Calculated properties

| Compound | Symmetry | Case | Functional | Remark | Result |
|---|---|---|---|---|---|
| ilmenite-type LiNbO3 | R-3 | Cl on O's site | r²SCAN with HSE06 band edges | - | (+1/0) CTL below the CBM 1.37 eV |
| SrMn2Sb2 | P-3m1 | - | r²SCAN with spin–orbit coupling | - | m_orb(Mn) for M ∥ c 0.011 μ_B; Mn orbital moment for magnetization along the a axis 0.029 μ_B |
| Nb₃Fe₈Ir | P3m1 | 193Ir Mössbauer spectrum | r2SCAN meta-GGA | - | iridium quadrupole splitting Δ -0.26 mm/s; EFG tensor eigenvalue Vzz for Ir -1.71 ×10²¹ V/m²; EFG asymmetry (Ir) 0.00 |
| a-Se₀.₅₅₃As₀.₁₇Te₀.₁₄₇Sb₀.₁₃ | - | - | a learned potential | the network and its density may be an artifact of the potential | mean number of nearest neighbours per atom 2.392 |
| PuOsH5 | Cmcm | - | r2SCAN meta-GGA | - | calculated band gap with SOC 0.44 eV |
| BaHgSn₂Cl₈ | P1̄ | - | r²SCAN+rVV10 | - | absolute value of eQV_zz/h at the mercury nucleus 482 MHz; highest NQR transition frequency for Hg 242 MHz |
| rhombohedral MgB₉N(101̄1) on a tetragonal Bi₂O₂Se(112) substrate | - | - | r²SCAN+rVV10 with HSE06 band edges | - | ΔEv (MgB₉N relative to Bi₂O₂Se) 0.18 eV; ΔEc (MgB₉N relative to Bi₂O₂Se) 1.68 eV |
| VCo₂Pt₆ | Fmmm | - | r²SCAN with spin–orbit coupling | - | MAE density 3.96 MJ/m³; E_MAE 1.0 meV per magnetic atom; magnetocrystalline anisotropy field μ₀H_A 27 T; magnetic hardness parameter κ 6.08; theoretical maximum energy product 27 kJ/m³ |
| barium zirconate | I4/mcm | Nb_Zr defect, optimal growth conditions for forming the defect | r²SCAN with HSE06 band edges | further charges may be stable | defect formation energy E^f for a mid-gap Fermi level -1.40 eV |
| Cu2MgSnSe4 | P-42m | holes | HSE06 with spin–orbit coupling | - | maximum PF/τ at room temperature 11 ×10¹⁰ W/(m K² s); maximum PF/τ at 600 K 37 ×10¹⁰ W/(m K² s); maximum PF/τ at 900 K 67 ×10¹⁰ W/(m K² s) |
| Na₂CeCrSe₄ | P2/m | - | r2SCAN meta-GGA | - | ωp 0.86 eV; rms band velocity at the Fermi level 1.03 ×10⁵ m/s; product of resistivity and mean free path 103 ×10⁻¹⁶ Ω m²; plasma frequency along the direction where it is lowest 0.67 eV; plasma frequency along the direction where it is highest 0.97 eV; product of resistivity and electron mean free path along the most favourable axis 73.4 ×10⁻¹⁶ Ω m² |
| Y₆CrSb₂ | P6̄2m | 121Sb Mössbauer spectrum | r²SCAN+rVV10 | - | electric quadrupole interaction parameter eQV_zz for antimony -0.05 mm/s; EFG tensor eigenvalue Vzz for Sb 0.114 ×10²¹ V/m² |
| Sr₂NiNbO₆ | C2/m | - | HSE06 hybrid DFT | - | calculated electronic band gap 0.20 eV |
| Sr8PdCu2 | C2/m | - | r²SCAN+rVV10 | - | magnetic moment 0.00 μB per atom |
| Ca₂LaPd | Cmcm | - | r2SCAN meta-GGA | - | magnetic moment 0.00 μB per atom |
| Pt2O3F2 | P-1 | - | r2SCAN meta-GGA | - | second-order elastic constant C26 3.1 GPa; second-order elastic constant C36 -10.9 GPa |